Computed values

VSnS3Se (No. 156) (on the lattice of SnTaS3Se) was studied in r2SCAN+rVV10, where its net magnetic moment equals 0.17 μB per atom. Ag3Ni5 (No. 65) (on the lattice of Pd5Ag3) was studied in r²SCAN (remark: doubtful: the run may have ended in a false, metastable or unconverged electronic or spin state), where its net magnetic moment equals 0.42 μB per atom. Within r²SCAN, ZnCoPtZr (No. 119) is found to have a net magnetic moment of 0.26 μB per atom. PdFe4Ta (No. 216) was studied in WC, where its net magnetic moment equals 1.18 μB per atom. Within GGA-PBEsol, L21 AlFeCo2 (-3.6% uniaxial strain along [001]) is found to have a net magnetic moment of 1.23 μB per atom. In experiments on unstrained AlFeCo2 (Fm-3m), the saturation moment per atom is 1.24 μB (bulk). GaIr2Mn (No. 225) was studied in r²SCAN, where its net magnetic moment equals 1.03 μB per atom. Within PBEsol+U, MnK2Cl4Br2 (No. 139) is found to have a net magnetic moment of 0.33 μB per atom. TiNbMn2 (P4/mmm) was studied in DFT-LDA, where its net magnetic moment equals 0.00 μB per atom. TiMn2CdO6 (No. 146) was studied in HSE, where its net magnetic moment equals 0.80 μB per atom. Cu2TiCa (No. 123) was studied in MS-PBEl, where its net magnetic moment equals 0.14 μB per atom. Within DFT-LDA, Ir2CoNi (C2/m) (-0.75% uniaxial strain along [100]) is found to have a net magnetic moment of 0.49 μB per atom. NiCo3 (No. 187) was studied in GGA-PBEsol, where its net magnetic moment equals 1.36 μB per atom.